Formula	Space group	Functional	Result	experimental value
tetragonal YBi2Te	P4/nmm	r²SCAN+rVV10, from the optical spectrum	free-carrier plasma energy 5.76 eV	-
cubic BaMg2F6	Fm-3m	r²SCAN+rVV10	min. optical phonon freq. (Γ point) 97 cm⁻¹; ω_max(Γ) with LO–TO splitting 583 cm⁻¹	-
LuTaC	R3m	r²SCAN+rVV10	mean atomic volume 16 Å3/atom	-
tetragonal KNa2CuO2	I4mm	r²SCAN+rVV10	total magnetic moment per atom 0.0 μB per atom	-
orthorhombic bismuth thioiodide	Pnma	DFT-r2SCAN	conduction-band effective mass 0.52 mₑ	-
trigonal GeSbTe	P-3m1	r²SCAN+rVV10	density 6.12 g/cm³; signed distance to the hull of all other phases (positive above) 40 meV atom⁻¹; cohesive energy of the solid 3.15 eV/atom; density of states at the Fermi level 0.05 per eV per atom	-
rhombohedral Li2PtP	R3m	DFT-r2SCAN	intrinsic resistivity at 300 K 20 uOhm cm	-
Zr3Ru	P4/mmm	DFT-PBEsol	ω_ln 16.3 meV; λ_L (clean limit) 49 nm; clean-limit coherence length 250 nm; superconducting gap variation over the Fermi surface 58 %; twice the first moment of the Eliashberg function α²F(ω) 168 meV²	-
(NO2)BrF6	C2/m	r²SCAN+D4	E_form -0.8 eV/atom	-
CdAs2	I4122	r²SCAN, on the structure from HSE06	high-frequency dielectric constant calculated with r2SCAN 12.32	electronic permittivity = 10 (high-frequency reflectivity)
tetragonal ZrTa	P4/nmm	PBEsol, quasi-harmonic to first order	mean linear thermal expansivity at 300 K calculated with the PBEsol functional 5.9 ppm/K; average linear thermal expansion coefficient from 300 to 1000 K calculated with PBEsol 6.1 ppm/K; GGA-PBEsol mean Grüneisen coefficient at 300 K 1.08	-
BaGa2Te4	I-4	DFT-HSE06	calculated smallest direct gap 2.38 eV	-
tetragonal K2ZnGeS4	I-4	DFT-r2SCAN	mean atomic volume 25 Å3/atom	-
trigonal titanyl fluoride	P3121	DFT-r2SCAN	E_form -3.6 eV/atom	-
rhombohedral AlSiCN	R3m	DFT-r2SCAN	calculated smallest direct gap 4.21 eV	-
monoclinic silver diphosphide	P21/c	DFT-HSE06	E_form 0.0 eV/atom	formation enthalpy = -10.7 kcal/mol (298 K)